At the PBEsol level, the (100) surface of Bi2O2S (Pnnm) (5.7 Å film) shows a valence band maximum below the vacuum level of 5.3 eV.
At the r²SCAN level, lead replacing cobalt in Co3Si (P63/mmc, no. 194) (1/18 substitution) shows an electronic density of states near the Fermi level (within about 0.4 eV) of 1.076 states/eV per atom.
According to r²SCAN, a neutral Ne interstitial in Ag2GaAl6 (C2/m) (27-atom cell, from the pure elements) (remark: doubtful: the cell, or its vacuum, may be too small for this result) has a formation energy of 3.5 eV.
At the HSE06 level, tellurium replacing arsenic (site 4 of 4) in Ga5AlN2As4 (Cm, no. 8) (1/12 substitution) shows an electronic density of states near the Fermi level (within about 0.4 eV) of 0.089 states/eV per atom.
According to PET-OMat-S (machine-learned potential), gallium replacing boron in BSi2P (I-42d, no. 122) (1/10 substitution) has a substitution energy E_sub of 1.4 eV.
At the r²SCAN+rVV10 level, a La2OSe2(100) slab (Cmc21, no. 36) (4.2 Å slab) shows an E_vac − E_CBM of 3.0 eV.
At the r²SCAN level, a Pd5Au2Te(100) slab (I4/mmm, no. 139) (4.1 Å slab) shows a WF of 4.9 eV.
According to r²SCAN, CoAl3 (P-1, no. 2) has a lattice parameter a of 4.050 Å, a b-axis lattice constant of 7.430 Å and a unit-cell parameter c of 8.664 Å.
At the PBEsol level, Nb8CN3 (P-3m1, no. 164) shows an electronic density of states near the Fermi level (within about 0.4 eV) of 0.414 states/eV per atom.
According to WC, tungsten replacing platinum in Pt2Al3 (P-3m1, no. 164) (1/18 substitution) has an electronic density of states near the Fermi level (within about 0.4 eV) of 0.297 states/eV per atom.
At the SevenNet-l3i5 (machine-learned potential) level, V2PtSi2 (P4/mbm, no. 127) shows a min. optical phonon freq. at Γ (imag. as negative) of 27.31 cm⁻¹.
At the SG4 level, bromine replacing sulfur (next to 4 Ba and 2 La) in Ba5La3S8 (R-3m, no. 166) (1/16 substitution) shows an electronic density of states near the Fermi level (within about 0.4 eV) of 0.408 states/eV per atom.
At the r²SCAN+rVV10 level, platinum replacing nickel (4-fold site) in AuNi5Te8 (I-4m2, no. 119) (1/10 substitution) shows an electronic density of states near the Fermi level (within about 0.4 eV) of 0.560 states/eV per atom.
According to LDA, a SrW2O6(010) slab (C2/m, no. 12) (8.8 Å slab) (remark: doubtful: it includes the strain energy of another functional's geometry) has a surface energy per unit area of 1.3 J/m2.
According to r²SCAN, a neutral Ga vacancy (next to 1 N) in InGa2N2As (P3m1) (24-atom cell) has an electronic density of states near the Fermi level (within about 0.4 eV) of 0.173 states/eV per atom.
According to PBEsol, Rb2Co2NiS4 (Fmmm) has a heat of formation of -0.7 eV/atom.